Calculated properties

Within PBE0-D3(BJ)/SMD//B3LYP-D4 with no outer waters, the aqueous conversion of [TiO(C2H6O7P2)(H2O)3] (distorted octahedral, singlet, ligand bound by 2 phosphoryl O, protonated at alcohol O and phosphoryl O ×2) to [Ti(C2H6O7P2)(OH)2(H2O)] (octahedral, singlet, ligand bound by 1 alcohol OH and 2 phosphoryl O, protonated at coordinated alcohol O and phosphoryl O ×2) (balanced by liquid water; ligand, in any protonation state: 1-hydroxyethane-1,1-diphosphonate) (remark: not checked against measurements) is found to have a Gibbs energy change under standard-state conditions at 25 °C of 3.4 kJ/mol.

Tin on the gallium site in rhombohedral indium gallium zinc oxide in R3m, no. 160 (ordered model, q = +1, n_def = 1×10²⁰ cm⁻³, without phonon-carrier scattering) was studied in HSE06 (partly with r2SCAN force constants) + T-matrix and Boltzmann transport (remark: the same calculation in r2SCAN missed its lab check on dopants that give free carriers; the real, disordered material conducts heat much less well), where its mean phonon-defect scattering rate at 0.5 THz (mass perturbation only) equals 0.0027 ns⁻¹, its mean phonon-defect scattering rate at 1 THz (mass perturbation only) equals 0.044 ns⁻¹, its mean phonon-defect scattering rate at 1.5 THz (mass perturbation only) equals 0.25 ns⁻¹, its mean phonon-defect scattering rate at 2 THz (mass perturbation only) equals 0.85 ns⁻¹, its mean phonon-defect scattering rate at 3 THz (mass perturbation only) equals 1.6 ns⁻¹ and its mean phonon-defect scattering rate at 4 THz (mass perturbation only) equals 21 ns⁻¹.